Calculated properties

When Fe2Cu2Sr3As4 in P-3m1 is calculated with r2SCAN, the density of states within about 0.4 eV of the Fermi energy is 0.365 states/eV per atom, the spin polarisation in the vicinity of the Fermi level is -23.50 % and the maximum local spin moment is 3.258 μ_B.
We ran r2SCAN+rVV10 on a neutral vacant oxygen site (Va_O) in NiFeSr2O6 in Fm-3m (40 atoms per supercell) (remark: doubtful) and found that its density of states within about 0.4 eV of the Fermi energy is 0.288 states/eV per atom, its spin polarisation in the vicinity of the Fermi level is -9.32 % and its total spin moment ms of the cell is 18.18 μ_B.
We ran PBEsol on a silver atom occupying a gold lattice site (Ag_Au) (next to 6 Bi and 2 Cu) in Bi3Sn3Cu4Au2 in P3m1 (1 of 6 replaced) and found that its density of states within about 0.4 eV of the Fermi energy is 0.410 states/eV per atom.
We ran r2SCAN on B1 lutetium monosulfide and found that its density of states within about 0.4 eV of the Fermi energy is 0.378 states/eV per atom, its Voigt–Reuss–Hill shear modulus is 49.83 GPa, its Hill-averaged Young's modulus is 130.1 GPa, its C11 is 281.1 GPa, its C12 is 26.53 GPa and its C44 is 23.38 GPa.